Formula & Space group & Theory & Sc-projected mean phonon frequency [cm^-1] & Ag-projected mean phonon frequency [cm^-1] & Po-projected mean phonon frequency [cm^-1] \\
\hline
trigonal AgPo$_{2}$Sc & P$\bar{3}$m1, #164 & r2SCAN+rVV10 & 158 & 63 & 74 \\